Computed values

* diffusion of the pair of substitutional Cl and a vacancy on Si sites along the (211) twin boundary in C11b WSi2: DFT (PBEsol) (remark: not checked against measurements) migration barrier (along [1-20]) 2.17 eV, migration barrier (along [21-5]) 2.17 eV, migration barrier in the easiest direction minus the bulk's 0.81 eV